* monoclinic ZrO₂ (P2₁/c, #14), defect pair of a fluorine dopant on an oxygen site and a vacant oxygen site, lowest-energy structure on the migration pathway: r²SCAN (remark: the pair may not be bound; a rival form or path lies close; not checked against measurements) lowest eigenvalue of the elastic dipole tensor in charge state +3, with the Fermi level at the VBM (positive for lattice expansion) -8.2 eV, intermediate principal value of the elastic dipole tensor (positive = expansive) for charge state +3, Fermi level at the VBM 2.8 eV, maximum principal elastic dipole, charge +3, EF − E_VBM = 0 (positive for expansion) 7.6 eV
* MgO (Fm3̄m, #225), technetium dopant on a magnesium site, global-minimum configuration found for each charge state: DD-r²SCAN (remark: the supercell may bias an open shell's anisotropy; not checked against measurements) P_min (q = 0), lowest principal value of the elastic dipole tensor Pij (P > 0 for expansion) 3.2 eV, intermediate principal elastic dipole component, charge 0 (sign convention: positive = expansive) 3.2 eV, elastic dipole tensor, max. principal value (q = 0, > 0 for expansion) 5.2 eV
* HfZrO4 (Pc), Fe on Hf's site, an ordered alloy, in its lowest form at each charge: HSE (remark: the supercell may bias an open shell's anisotropy; not checked against measurements) lowest eigenvalue of the elastic dipole tensor in charge state -2, with the Fermi level at the VBM (positive for lattice expansion) 0.4 eV, intermediate principal value of the elastic dipole tensor (positive = expansive) for charge state -2, Fermi level at the VBM 7.3 eV, maximum principal elastic dipole, charge -2, EF − E_VBM = 0 (positive for expansion) 7.8 eV
* β-Ga₂O₃ (C2/m, #12), zirconium dopant on a gallium site, global-minimum configuration found for each charge state: HSE (remark: not checked against measurements) lowest eigenvalue of the elastic dipole tensor in charge state +1, with the Fermi level at the VBM (positive for lattice expansion) 8.2 eV, intermediate principal value of the elastic dipole tensor (positive = expansive) for charge state +1, Fermi level at the VBM 9.5 eV, maximum principal elastic dipole, charge +1, EF − E_VBM = 0 (positive for expansion) 10.9 eV
* 4H-SiC, yttrium dopant on a silicon site, global-minimum configuration found for each charge state: HSE (remark: the spin is unsure; not checked against measurements) lowest eigenvalue of the elastic dipole tensor in charge state +1, with the Fermi level at the VBM (positive for lattice expansion) 13.0 eV, intermediate principal value of the elastic dipole tensor (positive = expansive) for charge state +1, Fermi level at the VBM 22.3 eV, maximum principal elastic dipole, charge +1, EF − E_VBM = 0 (positive for expansion) 23.1 eV
* wurtzite AlN (P63mc), Sr on Al's site, in its lowest form at each charge: DD-r²SCAN (remark: not checked against measurements) lowest eigenvalue of the elastic dipole tensor in charge state +1, with the Fermi level at the VBM (positive for lattice expansion) 18.9 eV, intermediate principal value of the elastic dipole tensor (positive = expansive) for charge state +1, Fermi level at the VBM 20.1 eV, maximum principal elastic dipole, charge +1, EF − E_VBM = 0 (positive for expansion) 27.3 eV
* InGaZnO₄ (P2/m, #10), yttrium dopant on a gallium site, cation-ordered structure, lowest-energy configuration for each charge state: r²SCAN (remark: not checked against measurements) P_min (q = 0), lowest principal value of the elastic dipole tensor Pij (P > 0 for expansion) 11.8 eV, intermediate principal elastic dipole component, charge 0 (sign convention: positive = expansive) 14.5 eV, elastic dipole tensor, max. principal value (q = 0, > 0 for expansion) 16.2 eV
* HfO2 (Pca21), Ta on Hf's site, in its lowest form at each charge: r²SCAN (remark: the supercell may bias an open shell's anisotropy; not checked against measurements) P_min (q = 0), lowest principal value of the elastic dipole tensor Pij (P > 0 for expansion) -3.5 eV, intermediate principal elastic dipole component, charge 0 (sign convention: positive = expansive) -2.0 eV, elastic dipole tensor, max. principal value (q = 0, > 0 for expansion) -1.6 eV
* low quartz (SiO₂), defect pair of a boron dopant on a silicon site and a vacant oxygen site, global-minimum configuration found for each charge state: DD-r²SCAN (remark: the pair may not be bound; not checked against measurements) lowest eigenvalue of the elastic dipole tensor in charge state -1, with the Fermi level at the VBM (positive for lattice expansion) -13.8 eV, intermediate principal value of the elastic dipole tensor (positive = expansive) for charge state -1, Fermi level at the VBM -2.8 eV, maximum principal elastic dipole, charge -1, EF − E_VBM = 0 (positive for expansion) 0.6 eV
* hexagonal La₂O₃ (P3̄m1, #164), defect pair of an aluminum dopant on a lanthanum site and interstitial hydrogen, global-minimum configuration found for each charge state: HSE (remark: not checked against measurements) lowest eigenvalue of the elastic dipole tensor in charge state -1, with the Fermi level at the VBM (positive for lattice expansion) -6.0 eV, intermediate principal value of the elastic dipole tensor (positive = expansive) for charge state -1, Fermi level at the VBM -3.9 eV, maximum principal elastic dipole, charge -1, EF − E_VBM = 0 (positive for expansion) 3.1 eV
* MnP-type NiSi, zirconium dopant on a nickel site: r²SCAN (remark: not checked against measurements) P_min, lowest principal value of the elastic dipole tensor Pij (P > 0 for expansion) 16.2 eV, intermediate principal elastic dipole component (sign convention: positive = expansive) 18.1 eV, highest principal component of the elastic dipole tensor, P_max (positive for expansion of the host) 20.8 eV
* c-BN, manganese dopant on a boron site, global-minimum configuration found for each charge state: r²SCAN (remark: the spin is unsure; not checked against measurements) P_min (q = 0), lowest principal value of the elastic dipole tensor Pij (P > 0 for expansion) 18.8 eV, intermediate principal elastic dipole component, charge 0 (sign convention: positive = expansive) 28.2 eV, elastic dipole tensor, max. principal value (q = 0, > 0 for expansion) 28.2 eV
* HfSiO₄ (I4₁/amd, #141), vacant silicon site, global-minimum configuration found for each charge state: DD-r²SCAN (remark: the same atoms are lower as another defect; the supercell may bias an open shell's anisotropy; not checked against measurements) P_min (q = 0), lowest principal value of the elastic dipole tensor Pij (P > 0 for expansion) -3.1 eV, intermediate principal elastic dipole component, charge 0 (sign convention: positive = expansive) 7.1 eV, elastic dipole tensor, max. principal value (q = 0, > 0 for expansion) 13.5 eV
* diamond cubic Si (Fd3̄m, #227), interstitial hydrogen, lowest-energy structure on the migration pathway: HSE (remark: the same calculation in r2SCAN missed its lab check) lowest eigenvalue of the elastic dipole tensor in charge state -1, with the Fermi level at the VBM (positive for lattice expansion) -1.3 eV, intermediate principal value of the elastic dipole tensor (positive = expansive) for charge state -1, Fermi level at the VBM 0.8 eV, maximum principal elastic dipole, charge -1, EF − E_VBM = 0 (positive for expansion) 0.8 eV
* corundum (Al₂O₃), sodium dopant on an aluminum site, global-minimum configuration found for each charge state: HSE (remark: not checked against measurements) lowest eigenvalue of the elastic dipole tensor in charge state -2, with the Fermi level at the VBM (positive for lattice expansion) 3.5 eV, intermediate principal value of the elastic dipole tensor (positive = expansive) for charge state -2, Fermi level at the VBM 22.9 eV, maximum principal elastic dipole, charge -2, EF − E_VBM = 0 (positive for expansion) 22.9 eV
* beta-Si₃N₄ (P6₃/m, #176), interstitial beryllium, lowest-energy structure on the migration pathway: HSE (remark: a rival form or path lies close; not checked against measurements) lowest eigenvalue of the elastic dipole tensor in charge state +2, with the Fermi level at the VBM (positive for lattice expansion) 3.2 eV, intermediate principal value of the elastic dipole tensor (positive = expansive) for charge state +2, Fermi level at the VBM 10.0 eV, maximum principal elastic dipole, charge +2, EF − E_VBM = 0 (positive for expansion) 10.5 eV